a shorted MIM capacitor with a wurtzite AlN(0001) dielectric and W(110) electrodes (thickness 8 cation planes, bcc-W strained in plane to the ferroelectric, atomically sharp interfaces, monodomain) was studied in r²SCAN+rVV10 (remark: not checked against measurements), where its lowest eigenvalue of the in-plane strain tensor of the electrode matched to the film (tension positive) equals -1.7 % and its maximum principal strain of the electrode matched to the film (tensile positive) equals 0.4 %.
an MFM capacitor at V = 0 (film: Pca21 ZrO₂ (001), both electrodes: Mo (110)) (4 cation layers in the film, Mo (bcc, Im-3m) strained to the film's in-plane lattice, sharp-interface monodomain model, P defined with respect to cubic fluorite) was studied in r²SCAN+rVV10 (remark: not checked against measurements), where its lowest eigenvalue of the in-plane strain tensor of the electrode matched to the film (tension positive) equals 1.2 % and its maximum principal strain of the electrode matched to the film (tensile positive) equals 3.0 %.
Within r²SCAN+rVV10, a wurtzite-type Al₀.₆₇Sc₀.₃₃N(0001) capacitor with Ru-terminated RuAl(001) electrodes at zero bias (RuAl of CsCl structure type constrained to the film's in-plane cell, ordered alloy 8 cationic layers thick with minority cations along zigzag chains, one domain, sharp interfaces) (remark: not checked against measurements) is found to have a lowest eigenvalue of the in-plane strain tensor of the electrode matched to the film (tension positive) of -5.5 % and a maximum principal strain of the electrode matched to the film (tensile positive) of -1.3 %.
a shorted MIM capacitor with a wurtzite Al₀.₆₇Sc₀.₃₃N(0001) dielectric and Pt(111) electrodes (tFE = 12 cation layers, ordered alloy (minority-cation zigzag chains), Pt (fcc) strained to the FE, abrupt interfaces, single domain) was studied in r²SCAN+rVV10 (remark: not checked against measurements), where its lowest eigenvalue of the in-plane strain tensor of the electrode matched to the film (tension positive) equals 1.3 % and its maximum principal strain of the electrode matched to the film (tensile positive) equals 1.8 %.
Within r²SCAN+rVV10, a shorted capacitor of polar (Pca21) HfO2 (001) between N-ended ZrN(111) electrodes (8 cation planes thick, rock-salt ZrN strained to fit the film, abrupt single-domain model, polarization counted from cubic fluorite) (remark: not checked against measurements) is found to have a lowest eigenvalue of the in-plane strain tensor of the electrode matched to the film (tension positive) of -6.9 % and a maximum principal strain of the electrode matched to the film (tensile positive) of 3.2 %.
a shorted BaTiO₃ FeCAP (P4mm phase, (001) orientation) with RuO₂-terminated SrRuO₃(001) on both sides (17 cation planes with BaO outermost, ε_biaxial = -3%, SrRuO₃ (Pm-3m perovskite) strained to the film's in-plane cell, sharp-interface monodomain model) was studied in r²SCAN+rVV10 (remark: not checked against measurements), where its lowest eigenvalue of the in-plane strain tensor of the electrode matched to the film (tension positive) equals -1.9 % and its maximum principal strain of the electrode matched to the film (tensile positive) equals -1.9 %.
Within r²SCAN+rVV10, an MFM capacitor at V = 0 (film: Pca21 ZrO₂ (001), both electrodes: W (110)) (8 cation layers in the film, W (bcc, Im-3m) strained to the film's in-plane lattice, sharp-interface monodomain model, P defined with respect to cubic fluorite) (remark: not checked against measurements) is found to have a lowest eigenvalue of the in-plane strain tensor of the electrode matched to the film (tension positive) of 0.8 % and a maximum principal strain of the electrode matched to the film (tensile positive) of 2.6 %.
Within r²SCAN+rVV10, a shorted MIM capacitor with a wurtzite GaN(0001) dielectric and Ta(110) electrodes (8 cation planes thick, bcc Ta strained to fit the film, single domain) (remark: not checked against measurements) is found to have a lowest eigenvalue of the in-plane strain tensor of the electrode matched to the film (tension positive) of -3.4 % and a maximum principal strain of the electrode matched to the film (tensile positive) of -1.4 %.
a shorted capacitor of tetragonal (P4mm) PbTiO3 (001) between Ir(001) electrodes (17 cation planes thick, ending in PbO, fcc Ir strained to fit the film, abrupt single-domain model) was studied in r²SCAN+rVV10 (remark: not checked against measurements), where its lowest eigenvalue of the in-plane strain tensor of the electrode matched to the film (tension positive) equals 0.8 % and its maximum principal strain of the electrode matched to the film (tensile positive) equals 0.8 %.
Within r²SCAN+rVV10, an MFM capacitor at V = 0 (film: Pca21 ZrO₂ (001), both electrodes: Ti (0001)) (8 cation monolayers, misfit taken up by straining the hcp Ti, atomically abrupt interfaces, no domain walls, polarization referred to the cubic fluorite structure) (remark: not checked against measurements) is found to have a lowest eigenvalue of the in-plane strain tensor of the electrode matched to the film (tension positive) of 3.7 % and a maximum principal strain of the electrode matched to the film (tensile positive) of 3.9 %.
a metal–ferroelectric–metal stack (P4mm BaTiO₃ (001) film, NiAl (001) electrodes with Ni termination, short-circuited) (16 cation planes thick, ending in TiO2 below and BaO above, CsCl-type NiAl strained to fit the film, abrupt single-domain model) was studied in r²SCAN+rVV10 (remark: not checked against measurements), where its lowest eigenvalue of the in-plane strain tensor of the electrode matched to the film (tension positive) equals -1.8 % and its maximum principal strain of the electrode matched to the film (tensile positive) equals -1.8 %.
Within r²SCAN+rVV10, a shorted capacitor of wurtzite Al0.67Sc0.33N (0001) between Ir(111) electrodes (8 cation planes thick, ordered alloy with zigzag chains of the rarer cation, fcc Ir strained to fit the film, abrupt single-domain model) (remark: not checked against measurements) is found to have a lowest eigenvalue of the in-plane strain tensor of the electrode matched to the film (tension positive) of 3.6 % and a maximum principal strain of the electrode matched to the film (tensile positive) of 4.1 %.
a shorted capacitor of wurtzite Al0.67Sc0.33N (0001) between B-ended TiB2(0001) electrodes (8 cation planes thick, ordered alloy with zigzag chains of the rarer cation, AlB2-type TiB2 strained to fit the film, abrupt single-domain model) was studied in r²SCAN+rVV10 (remark: not checked against measurements), where its lowest eigenvalue of the in-plane strain tensor of the electrode matched to the film (tension positive) equals -6.8 % and its maximum principal strain of the electrode matched to the film (tensile positive) equals -6.3 %.
Within r²SCAN+rVV10, a shorted MIM capacitor with a wurtzite Al₀.₇₅Y₀.₂₅N(0001) dielectric and Cu(111) electrodes (tFE = 8 cation layers, ordered alloy (minority-cation zigzag chains), Cu (fcc) strained to the FE, abrupt interfaces, single domain) (remark: not checked against measurements) is found to have a lowest eigenvalue of the in-plane strain tensor of the electrode matched to the film (tension positive) of -3.6 % and a maximum principal strain of the electrode matched to the film (tensile positive) of 0.2 %.
a shorted capacitor of wurtzite AlN (0001) between Au(111) electrodes (8 cation planes thick, fcc Au strained to fit the film, abrupt single-domain model) was studied in r²SCAN+rVV10 (remark: not checked against measurements), where its lowest eigenvalue of the in-plane strain tensor of the electrode matched to the film (tension positive) equals 6.6 % and its maximum principal strain of the electrode matched to the film (tensile positive) equals 6.6 %.
Within r²SCAN+rVV10, a shorted capacitor of wurtzite Ga0.67Sc0.33N (0001) between N-ended WN(0001) electrodes (8 cation planes thick, ordered alloy with zigzag chains of the rarer cation, NiAs-type WN strained to fit the film, abrupt single-domain model) (remark: not checked against measurements) is found to have a lowest eigenvalue of the in-plane strain tensor of the electrode matched to the film (tension positive) of 1.3 % and a maximum principal strain of the electrode matched to the film (tensile positive) of 1.3 %.
a shorted MIM capacitor with a wurtzite Al₀.₆₇Sc₀.₃₃N(0001) dielectric and V(001) electrodes (8 cation planes thick, ordered alloy with zigzag chains of the rarer cation, bcc V strained to fit the film, single domain) was studied in r²SCAN+rVV10 (remark: not checked against measurements), where its lowest eigenvalue of the in-plane strain tensor of the electrode matched to the film (tension positive) equals -5.4 % and its maximum principal strain of the electrode matched to the film (tensile positive) equals -1.2 %.
an MFM capacitor at V = 0 (film: Pca21 Hf₀.₅Zr₀.₅O₂ (001), both electrodes: Rh (110)) (8-cation-layer film, cation-ordered, fcc Rh electrodes strained to the film's lattice, monodomain, sharp interfaces, polarization referenced to the cubic fluorite phase) was studied in r²SCAN+rVV10 (remark: not checked against measurements), where its lowest eigenvalue of the in-plane strain tensor of the electrode matched to the film (tension positive) equals -2.3 % and its maximum principal strain of the electrode matched to the film (tensile positive) equals -0.5 %.
a shorted capacitor of tetragonal (P4mm) PbTiO3 (001) between Pt(001) electrodes (16 cation planes thick, ending in TiO2 below and PbO above, fcc Pt strained to fit the film, abrupt single-domain model) was studied in r²SCAN+rVV10 (remark: not checked against measurements), where its lowest eigenvalue of the in-plane strain tensor of the electrode matched to the film (tension positive) equals -1.4 % and its maximum principal strain of the electrode matched to the film (tensile positive) equals -1.4 %.
a shorted capacitor of polar (Pca21) HfO2 (001) between B-ended TiB2(0001) electrodes (8 cation planes thick, AlB2-type TiB2 strained to fit the film, abrupt single-domain model, polarization counted from cubic fluorite) was studied in r²SCAN+rVV10 (remark: not checked against measurements), where its lowest eigenvalue of the in-plane strain tensor of the electrode matched to the film (tension positive) equals -0.5 % and its maximum principal strain of the electrode matched to the film (tensile positive) equals -0.3 %.
Within r²SCAN+rVV10, a shorted KNbO₃ FeCAP (P4mm phase, (001) orientation) with RuO₂-terminated SrRuO₃(001) on both sides (17 cation layers, KO-terminated, cubic perovskite SrRuO₃ strained to match the film, abrupt interfaces, single domain) (remark: not checked against measurements) is found to have a lowest eigenvalue of the in-plane strain tensor of the electrode matched to the film (tension positive) of 1.3 % and a maximum principal strain of the electrode matched to the film (tensile positive) of 1.3 %.
Within r²SCAN+rVV10, polar o-phase (Pca21) Hf₀.₅Zr₀.₅O₂(001) with CoSi₂(110) top and bottom contacts shorted together (8-cation-layer single-domain film, chemically ordered alloy, fluorite-type CoSi₂ electrodes strained to match it, atomically abrupt interfaces, cubic fluorite as the polarization reference) (remark: not checked against measurements) is found to have a lowest eigenvalue of the in-plane strain tensor of the electrode matched to the film (tension positive) of -1.2 % and a maximum principal strain of the electrode matched to the film (tensile positive) of 0.6 %.
a metal–ferroelectric–metal stack (P4mm PbTiO₃ (001) film, RhAl (001) electrodes with Rh termination, short-circuited) (tFE = 17 cation layers, PbO-terminated, RhAl (CsCl type) strained to the FE lattice, sharp interfaces, single domain) was studied in r²SCAN+rVV10 (remark: not checked against measurements), where its lowest eigenvalue of the in-plane strain tensor of the electrode matched to the film (tension positive) equals -7.8 % and its maximum principal strain of the electrode matched to the film (tensile positive) equals -7.8 %.
Within r²SCAN+rVV10, a shorted capacitor of tetragonal (P4mm) BaTiO3 (001) between Rh(001) electrodes (17 cation planes thick, ending in BaO, fcc Rh strained to fit the film, abrupt single-domain model) (remark: not checked against measurements) is found to have a lowest eigenvalue of the in-plane strain tensor of the electrode matched to the film (tension positive) of 4.5 % and a maximum principal strain of the electrode matched to the film (tensile positive) of 4.5 %.
an MFM capacitor at V = 0 (film: Pca21 Hf₀.₅Zr₀.₅O₂ (001), both electrodes: W (110)) (tFE = 4 cation layers, cation-ordered, W (bcc) strained to the FE, abrupt interfaces, single domain, P referenced to Fm-3m fluorite) was studied in r²SCAN+rVV10 (remark: not checked against measurements), where its lowest eigenvalue of the in-plane strain tensor of the electrode matched to the film (tension positive) equals 0.3 % and its maximum principal strain of the electrode matched to the film (tensile positive) equals 2.1 %.
a slab of hexagonal wurtzite Al₀.₆₇Sc₀.₃₃N(0001) in contact on both sides with the (0001) surface of short-circuited zirconium electrodes (8 cation planes across the film, ordered cation sublattice with zigzag chains of the minority species, film's in-plane lattice imposed on hcp Zr, no domain walls) was studied in r²SCAN+rVV10 (remark: not checked against measurements), where its lowest eigenvalue of the in-plane strain tensor of the electrode matched to the film (tension positive) equals 0.6 % and its maximum principal strain of the electrode matched to the film (tensile positive) equals 1.1 %.
a metal–ferroelectric–metal stack (P4mm KNbO₃ (001) film, CoAl (001) electrodes with Co termination, short-circuited) (tFE = 17 cation layers, NbO₂-terminated, CoAl (CsCl type) strained to the FE lattice, sharp interfaces, single domain) was studied in r²SCAN+rVV10 (remark: not checked against measurements), where its lowest eigenvalue of the in-plane strain tensor of the electrode matched to the film (tension positive) equals -0.3 % and its maximum principal strain of the electrode matched to the film (tensile positive) equals -0.3 %.
Within r²SCAN+rVV10, a wurtzite Al₀.₆₇Sc₀.₃₃N (0001) film sandwiched between short-circuited SrO-terminated SrRuO₃(001) electrodes (8 cation planes thick, ordered alloy with zigzag chains of the rarer cation, cubic perovskite SrRuO3 strained to fit the film, abrupt single-domain model) (remark: not checked against measurements) is found to have a lowest eigenvalue of the in-plane strain tensor of the electrode matched to the film (tension positive) of 1.7 % and a maximum principal strain of the electrode matched to the film (tensile positive) of 6.2 %.
Within r²SCAN+rVV10, a wurtzite-type Al₀.₇₅Y₀.₂₅N(0001) capacitor with N-terminated NbN(111) electrodes at zero bias (8 cation layers thick, ordered alloy with minority cations in zigzag chains, rock-salt NbN strained to match the film, abrupt interfaces, single domain) (remark: not checked against measurements) is found to have a lowest eigenvalue of the in-plane strain tensor of the electrode matched to the film (tension positive) of 3.3 % and a maximum principal strain of the electrode matched to the film (tensile positive) of 7.4 %.
Within r²SCAN+rVV10, a wurtzite GaN(0001) capacitor with shorted RhAl(110) electrodes (8-cation-layer film, RhAl electrodes (CsCl structure) strained to the film's lattice, monodomain, sharp interfaces) (remark: not checked against measurements) is found to have a lowest eigenvalue of the in-plane strain tensor of the electrode matched to the film (tension positive) of -7.4 % and a maximum principal strain of the electrode matched to the film (tensile positive) of -5.5 %.
tetragonal (P4mm) KNbO₃(001) sandwiched between short-circuited Ag(001) electrodes (16 cation planes thick, ending in NbO2 below and KO above, fcc Ag strained to fit the film, abrupt single-domain model) was studied in r²SCAN+rVV10 (remark: not checked against measurements), where its lowest eigenvalue of the in-plane strain tensor of the electrode matched to the film (tension positive) equals -2.8 % and its maximum principal strain of the electrode matched to the film (tensile positive) equals -2.8 %.
a shorted MIM capacitor with a wurtzite AlN(0001) dielectric and Mo(110) electrodes (thickness 12 cation planes, bcc-Mo strained in plane to the ferroelectric, atomically sharp interfaces, monodomain) was studied in r²SCAN+rVV10 (remark: not checked against measurements), where its lowest eigenvalue of the in-plane strain tensor of the electrode matched to the film (tension positive) equals -1.3 % and its maximum principal strain of the electrode matched to the film (tensile positive) equals 0.8 %.